Simulation summary

Calculations on CCO* → C2* + O* on Cu(111) with RPBE//rev-vdW-DF2 yield an activation barrier from the adsorbed reactant of 3.50 eV.